| Formula | Space group | Theory | Remark | Result | measured |
|---|---|---|---|---|---|
| B3 beryllium selenide | - | PBE | - | volume 17.4 Å³ per atom | - |
| GaSb (gallium(III) antimonide) | - | OFR2 | - | bulk modulus 63 GPa | bulk modulus = 57 GPa (zincblende) |
| BiCu3S3 | #19 | vdW-DF-cx | it relaxed far from the starting structure | energy of formation -0.24 eV per atom | formation enthalpy = -209.9 kJ/mol (298 K, EMF) |
| MgO (magnesia) | - | optB88-vdW | - | lattice constant a 4.230 Å | a = 4.211 Å (NaCl type) |